Simulation summary

| Crystal | Symmetry | System | Theory | Remark | Result | measured |
|---|---|---|---|---|---|---|
| ZrTiPt10P2 | I4/mmm | on the lattice of TiAlPt10P2 | optPBE-vdW | - | electronic density of states near the Fermi level (within about 0.4 eV) 0.512 states/eV per atom | - |
| CoTeO | P4/nmm | - | OFR2 | - | electronic density of states near the Fermi level (within about 0.4 eV) 0.569 states/eV per atom | - |
| Ru2NiGeSi2 | P4/mmm | - | rMS-RPBEl | - | calculated bandgap energy 0.00 eV | - |
| CoRu5Sn6 | C2/m | +2.4% biaxial strain in the (001) plane | PBEsol+DMFT | - | largest paramagnetic-state d-shell local moment at long times 0.969 μ_B; largest instantaneous d-shell moment m_inst 1.578 μ_B; quasi-particle mass in units of the bare band mass 1.806 | - |
| NbSnS2Se2 | P-3m1 | - | PBEsol+DMFT | - | largest paramagnetic-state d-shell local moment at long times 0.209 μ_B; largest instantaneous d-shell moment m_inst 1.716 μ_B; quasi-particle mass in units of the bare band mass 1.155 | - |
| Ba2SrWO6 | C2/m | +2.25% biaxial strain in the (010) plane | LDA | - | average volume per atom 15.6 Å³/atom | - |
| ordered Hg0.375Zn0.625S0.75Te0.25 | P3m1 | - | Stillinger-Weber (force field) | - | average volume per atom 23.9 Å³/atom | - |
| PbSn2ZnS4 | Pmm2 | - | r2SCAN | - | cell parameter a 3.968 Å; unit-cell parameter b 5.741 Å; c 8.450 Å; mass per unit volume 5.505 g/cm3; average nearest-neighbor distance ⟨dNN⟩ 2.669 Å | - |
| SrMoPO2 | P4/mmm | - | PBEsol | - | electronic density of states near the Fermi level (within about 0.2 eV) 0.317 states/eV per atom | - |
| Zr3TiSe4 | Fdd2 | -2.4% biaxial strain in the (100) plane | PET-OMAD-S (machine-learned potential) | - | energy difference ΔE with respect to the unstrained lattice 15.45 meV/atom; avg. in-plane stress (+ = tension) -5.515 GPa | - |
| C18H12N4 | P-1 | - | rVV10 | doubtful | hole effective mass (harmonic mean over directions) 0.751 m0 | - |
| Ti2RuNi2Si5 | P4mm | - | HSE06 | doubtful: it includes the strain energy of another functional's geometry | ΔE vs. P4/mmm order -6.571 meV/atom | - |
| MoMnFeZn | F-43m | - | PBEsol | - | electronic density of states near the Fermi level (within about 0.2 eV) 0.924 states/eV per atom; mean Fermi speed 1.841 10⁵ m/s; spin polarisation near the Fermi level -78.18 %; maximum local spin moment 0.707 μ_B | - |
| ordered Sn0.25Ge0.75Se0.75Te0.25 | Amm2 | +2% biaxial strain in the (100) plane, other dimensions held | HSE06 | - | strong-absorption edge at α = 10 × 10⁴ cm⁻¹ 1.240 eV; power reflection coefficient at 589 nm 61.48 %; RI at 589 nm 5.419; extinction coefficient at 589 nm 3.882; RI at 193 nm 1.251; extinction coefficient at 193 nm 1.960 | - |
| ThSnS3 | P2_1/m | - | MACE-MPA-0 (machine-learned potential) | - | formation energy per atom -1.33 eV/atom | - |
| YbMnSb2 | P4/nmm | spins parallel | r2SCAN | - | average volume per atom 23.5 Å³/atom | - |
| Ni3AgCuIn3 | Pmm2 | - | SevenNet-0 (machine-learned potential) | doubtful: it relaxed to a cell whose proportions differ from the given one's by over 8%; without LO-TO splitting | maximum zone-center phonon frequency (no LO-TO splitting) 225 cm⁻¹ | - |
| B5PAs2Sb2 | I-4m2 | - | HSE06 | - | calculated direct band gap 1.188 eV; hole effective mass (harmonic mean over directions) 0.233 m0 | - |
| Cd3BeTe4 | R3m | - | OFR2 | doubtful: it includes the strain energy of another functional's geometry | formation energy per atom -0.40 eV/atom | - |
| AgCuHgGeS4 | I-4 | - | sX-LDA | - | calculated bandgap energy 1.13 eV | - |
| Nb2GeSTe | P3m1 | - | rev-vdW-DF2 | - | electronic density of states near the Fermi level (within about 0.2 eV) 0.478 states/eV per atom | - |
| C18H10Te4 | P-1 | - | r²SCAN+D3(BJ)-ATM | - | average volume per atom 13.1 Å³/atom | - |
| CuIn6Sb2 | P-62c | - | PET-OMAD-S (machine-learned potential) | - | largest normal-mode wavenumber at the simulation cell's Brillouin-zone center 166.3 cm⁻¹; energy per atom referenced to the P-62m-ordered phase with 50% unlike pairs 41.92 meV/atom | - |
| stibnite Sb2S3 | Pnma | +0.75% biaxial strain in the (100) plane | HSE06+D3(BJ) | - | calculated direct band gap 1.972 eV | unstrained Sb2S3 (Pnma): smallest direct gap 1.72 eV (single crystal, optical absorption) |